DFT results

Task: estimate the RPBE result for the Σ3 (55-7)/(-1-13)[1-10] asymmetric tilt grain boundary in rock-salt TiN (remark: not checked against measurements).
Answer: GB energy 2.207 J/m^2

Q: What does r²SCAN give for the Σ11 (110) twist grain boundary in bcc Mo (remark: this method missed its lab check)?
A: The GB energy is 1.109 J/m^2 and the excess volume divided by interface area, δV is 0.11 Å.

Task: estimate the RPBE result for the Σ9 (110) twist grain boundary in fcc Rh (remark: the same calculation in r2SCAN missed its lab check).
Answer: GB energy 1.511 J/m^2

Q: What does RPBE give for the Σ7 (312) twin boundary in B20 CoSi (remark: not checked against measurements)?
A: The GB energy is 1.098 J/m^2.